Computed values

According to r2SCAN+rVV10, orthorhombic Cs1 Te3 Y1 Zn1 (#63) has an ε_s of 11.2.
According to GGA-PBEsol, the (001) surface of CoTi2O5 (Cmcm) has a surface energy σ of 0.82 J/m².